monoclinic Dy2O3 (C2/m) by HSE06, without spin-orbit coupling (remark: 4f levels left out) => calculated bandgap of the photodiode absorber 5.56 eV
orthorhombic Ba1 Nb2 O6 (Pmma) by r2SCANh => net magnetic moment μ 0.00 μ_B/atom